1. Li3MnAsO6 in C2: r²SCAN+U magnitude of the As quadrupole coupling constant 17.9 MHz, highest nuclear quadrupole resonance frequency of arsenic 8.97 MHz
2. tetragonal CaMg6Zr in P4/mmm, No. 123: r2SCAN magnitude of the Zr quadrupole coupling constant 7.25 MHz, highest nuclear quadrupole resonance frequency of zirconium 2.17 MHz